Simulation summary

We ran r2SCAN on Ca8GaSn2 [C2/m] and found that its electrons per atom (filled shells, Ga 4s) is 1.7, its band centre from the Fermi level (filled shells, Ga 4s) is -6.04 eV, its electrons per atom (filled shells, Ga 4p) is 3.7, its band centre from the Fermi level (filled shells, Ga 4p) is -1.37 eV, its electrons per atom (filled shells, Sn 5s) is 1.7 and its band centre from the Fermi level (filled shells, Sn 5s) is -7.50 eV.
We ran r2SCAN on orthorhombic Sc6Mg5Ga [Cmmm] and found that its log moment slope with log volume is 3.32 and its hydrostatic bulk modulus is 55.8 GPa.